Calculated properties

| Crystal | Space group | System | Theory | Remark | Result |
|---|---|---|---|---|---|
| Au4In3Sn3Sb2 | Cm | neutral Sn on the In site (SnIn) (site 3 of 3), vs. pure elements, 36 atoms/cell | r²SCAN | - | defect formation enthalpy ΔHf 0.42 eV |
| PtSSe | - | 2D sheet | PBEsol | doubtful | VBM depth below vacuum 6.31 eV |
| Fe2Si | P-3m1 | vanadium dopant on a Fe site (next to 2 Fe and 6 Si), 1 out of 24 | PBEsol | - | electronic density of states near the Fermi level (within about 0.4 eV) 0.722 states/eV per atom; spin polarization around the Fermi energy 15.45 %; cell spin magnetic moment 24.9 Bohr magnetons; largest local spin magnetic moment μ_spin 2.555 Bohr magnetons |
| BaCu2Se2 | Pnma | (001) slab, 16.0 Å thick film | HSE12s | doubtful: it includes the strain energy of another functional's geometry | surface formation energy 0.68 J/m² |
| ZnTiF6 | Fm-3m | - | MVS | - | calculated widest gap in the density of states around EF 4.763 eV; calculated HOMO-LUMO energy gap ΔEHL 4.763 eV |
| Hf3TaRu2 | P4/mmm | - | r²SCAN | - | electronic density of states near the Fermi level (within about 0.4 eV) 0.595 states/eV per atom |
| Ti2Mo2Rh | I4/mmm | (110) slab, 6.6 Å thick film | BEEF-vdW | - | electronic density of states near the Fermi level (within about 0.2 eV) 1.226 states/eV per atom |
| Ga4Al2N3P3 | P2 | Si dopant on an Al site (SiAl) (site 1 of 2), 1 out of 8 | PBEsol | - | lattice parameter along the a axis 4.972 Å; unit-cell edge length b 4.913 Å; c lattice constant 7.834 Å; average bond length at the dopant site (2 nearest neighbors) 1.820 Å; change in cell volume per atom -0.319 % |